aqueous cleavage of the Ga-N bond of [Ga(OH)3-NH2]⁻ (a cluster model of GaN in an alkali) by F⁻, 3 further explicit waters, etchant at 1 mol/L, a path on which the metal first binds the new group by ωB97M-V/SMD//B3LYP-D4 (remark: this method missed its lab check; continuum solvation is poor at so high a charge; the metal has fewer neighbors than in many solids, so may react far more easily than its film; the metal may hold too few waters; ωB97M-V's barriers on metals are below measured ones) => ΔG‡(25 °C, largest rise from reactants or any earlier minimum) 47.5 kJ/mol, log₁₀(k_TST/s⁻¹) per bond (25 °C, [etchant] = 1 M) 4.5
Zn-O bond cleavage in Zn(OH)(H2O)2-OZn(OH)(H2O)2 (a cluster model for In, Ga, Zn or Sn oxides such as IGZO or ITO) by aqueous HF, 3 further explicit waters, etchant at 1 mol/L, an alternative to the lowest path found, a path on which the metal first binds the new group by r2SCAN-D4/SMD//B3LYP-D4 (remark: this method missed its lab check; the metal has fewer neighbors than in many solids, so may react far more easily than its film; the metal may hold too few waters; ωB97M-V's barriers on metals are below measured ones; forms with a further bridge, which can be much lower, were left out) => ΔG‡(25 °C, largest rise from reactants or any earlier minimum) 38.5 kJ/mol
aqueous reaction of HF with Si(NHSiH3)3–NH2 (a molecular model of silicon nitride) to cleave the Si–N linkage, 3 further explicit waters, etchant at 1 mol/L, associative path by ωB97M-V/SMD//B3LYP-D4 (remark: this method missed its lab check; ωB97M-V's Si-N barriers are far below those from measured etch rates) => ΔG‡(25 °C, largest rise from reactants or any earlier minimum) 21.1 kJ/mol, log₁₀(k_TST/s⁻¹) per bond (25 °C, [etchant] = 1 M) 9.1
the aqueous cleavage of the Si-Cl bond of Si(SiH3)3-Cl (a cluster model of silicon after a halogen's etch) by F⁻, 6 further explicit waters, etchant at 1 mol/L, associative path by LC-ωPBE-D3(BJ)/SMD//B3LYP-D4 (remark: this method missed its lab check; rough, as its top isn't a saddle) => ΔG‡(25 °C, largest rise from reactants or any earlier minimum) 51.1 kJ/mol, log₁₀(k_TST/s⁻¹) per bond (25 °C, [etchant] = 1 M) 3.8
Si nitride Si-N bond cleavage by F⁻ (SiF3-NHSiH3 cluster, water as solvent), 1 further explicit water, etchant at 1 mol/L, associative path by DLPNO-CCSD(T)/CBS//B3LYP-D4 plus ωB97M-V/SMD solvation (remark: this method missed its lab check; another path, with a much lower barrier, may be taken instead; with so few waters the separated reactants lie too high, so the etchant seems too reactive; ωB97M-V's Si-N barriers are far below those from measured etch rates) => ΔG‡(25 °C, largest rise from reactants or any earlier minimum) 79.1 kJ/mol, log₁₀(k_TST/s⁻¹) per bond (25 °C, [etchant] = 1 M) -1.1
H3PO4-assisted hydrolysis of the Si–Si bond in the silicon cluster model SiH(SiH3)(OH)-SiH3 in aqueous solution, 3 further explicit waters, etchant at 1 mol/L, associative path by LC-ωPBE-D3(BJ)/SMD//B3LYP-D4 (remark: this method missed its lab check) => ΔG‡(25 °C, largest rise from reactants or any earlier minimum) 115.6 kJ/mol, log₁₀(k_TST/s⁻¹) per bond (25 °C, [etchant] = 1 M) -7.5
HF-mediated Ge–Si bond hydrolysis in GeH2(SiH3)–SiH3 (SiGe cluster model) in water, 3 further explicit waters, etchant at 1 mol/L, direct path with no adduct by ωB97M-V/SMD//B3LYP-D4 (remark: this method missed its lab check; ωB97M-V's barriers for Ge and SiGe are far above those from measured etch rates) => ΔG‡(25 °C, largest rise from reactants or any earlier minimum) 182.9 kJ/mol, log₁₀(k_TST/s⁻¹) per bond (25 °C, [etchant] = 1 M) -19.2, dilute-limit log k at 25 °C (k = second-order Eyring rate constant per bond in M⁻¹ s⁻¹) -19.2
cleavage of the Ge–Ge bond in GeH(GeH3)F-GeH3 (Ge cluster model) by HF in aqueous solution, 3 further explicit waters, etchant at 1 mol/L, associative path by LC-ωPBE-D3(BJ)/SMD//B3LYP-D4 (remark: this method missed its lab check; ωB97M-V's barriers for Ge and SiGe are far above those from measured etch rates) => ΔG‡(25 °C, largest rise from reactants or any earlier minimum) 163.5 kJ/mol, log₁₀(k_TST/s⁻¹) per bond (25 °C, [etchant] = 1 M) -15.9
aq. H2O2 oxidation of GeH2(OH)-SGeH3 (Ge-S bond, GeS2 cluster model), 3 further explicit waters, etchant at 1 mol/L, multistep oxidation by ωB97M-V/C-PCM//B3LYP-D4 (remark: this method missed its lab check; leaves out a competing branch in which the oxidant splits; B3LYP-D4 and ωB97M-V disagree, so the saddle may be misplaced; probably too high, as this functional overestimates saddles with a long O-O bond) => ΔG‡(25 °C, largest rise from reactants or any earlier minimum) 164.4 kJ/mol, log₁₀(k_TST/s⁻¹) per bond (25 °C, [etchant] = 1 M) -16.0
water attack on cluster-modeled SiO2 (Si(OH)2F-OSi(OH)3) with Si-O bond rupture in aqueous solution, 3 further explicit waters, in pure water, an alternative to the lowest path found, associative path by PBE0-D3(BJ)/SMD//B3LYP-D4 (remark: this method missed its lab check) => ΔG‡(25 °C, largest rise from reactants or any earlier minimum) 56.9 kJ/mol
breaking of the silicon-silicon bond in Si(OH)3-SiH3 (a molecular model of silicon) by the F⁻ ion in water, 4 further explicit waters, etchant at 1 mol/L, associative path by ωB97M-V/SMD//B3LYP-D4 (remark: this method missed its lab check) => ΔG‡(25 °C, largest rise from reactants or any earlier minimum) 41.1 kJ/mol, log₁₀(k_TST/s⁻¹) per bond (25 °C, [etchant] = 1 M) 5.6, dilute-limit log k at 25 °C (k = second-order Eyring rate constant per bond in M⁻¹ s⁻¹) 5.6
Ti–O bond cleavage in Ti(OH)3-OTi(OH)3 (TiO2 cluster model) by two HF molecules in aqueous solution, 3 further explicit waters, etchant at 1 mol/L, its parts already together, a path on which the metal first binds the new group by PBE0-D3(BJ)/SMD//B3LYP-D4 (remark: this method missed its lab check; the metal has fewer neighbors than in many solids, so may react far more easily than its film; the metal may hold too few waters; ωB97M-V's barriers on metals are below measured ones; forms with a further bridge, which can be much lower, were left out) => ΔG‡(25 °C, largest rise from reactants or any earlier minimum) 40.8 kJ/mol, log10 of the per-bond transition state theory rate in s⁻¹ at 25 °C with 1 M preformed etchant complex 5.6
aqueous oxidation of the Si-Si bond of Si(BH3⁻)(SiH3)(OH)-SiH3 (a cluster model of silicon with boron) by peracetic acid, 3 further explicit waters, etchant at 1 mol/L, one-step oxidation by ωB97M-V/SMD//B3LYP-D4 (remark: this method missed its lab check) => ΔG‡(25 °C, largest rise from reactants or any earlier minimum) 109.5 kJ/mol, log₁₀(k_TST/s⁻¹) per bond (25 °C, [etchant] = 1 M) -6.4, dilute-limit log k at 25 °C (k = second-order Eyring rate constant per bond in M⁻¹ s⁻¹) -6.4
aqueous-phase reaction of OH⁻ with SiF3-SiH3 (Si cluster model) that breaks the Si-Si bond, 3 further explicit waters, etchant at 1 mol/L, associative path by ωB97M-V/SMD//B3LYP-D4 (remark: this method missed its lab check) => ΔG‡(25 °C, largest rise from reactants or any earlier minimum) 72.4 kJ/mol, log₁₀(k_TST/s⁻¹) per bond (25 °C, [etchant] = 1 M) 0.1
the aqueous cleavage of the Si-Si bond of Si(SiH3)2F-SiH3 (a cluster model of silicon) by OH⁻, 3 further explicit waters, etchant at 1 mol/L, an alternative to the lowest path found, associative path by LC-ωPBE-D3(BJ)/SMD//B3LYP-D4 (remark: this method missed its lab check) => ΔG‡(25 °C, largest rise from reactants or any earlier minimum) 43.7 kJ/mol
HCl attack on an In(OH)2(H2O)-PH2 cluster representing InP with In–P bond rupture in aqueous medium, 3 further explicit waters, etchant at 1 mol/L, its parts already together, a path on which the metal first binds the new group by ωB97M-V/SMD//B3LYP-D4 (remark: this method missed its lab check; the metal has fewer neighbors than in many solids, so may react far more easily than its film; the metal may hold too few waters; ωB97M-V's barriers on metals are below measured ones) => ΔG‡(25 °C, largest rise from reactants or any earlier minimum) 94.0 kJ/mol, log10 of the per-bond transition state theory rate in s⁻¹ at 25 °C with 1 M preformed etchant complex -3.7